Computed values

thermal ALD of Cu on Cu(111) from [CuCl]3, then H2, doses: 10 Pa for 2 s then 100 Pa for 10 s, with 5 s purges by a mean-field microkinetic model on r2SCAN+rVV10//rev-vdW-DF2 (worse than guessing on published processes) (remark: this model missed its lab check; growth may be false or begin too cold, as the functionals may put it too far downhill; no growth of Cu; that may be false, as this functional puts deposition too far uphill) => net Cu deposition per ALD cycle at 100 °C 0.00 atoms/nm²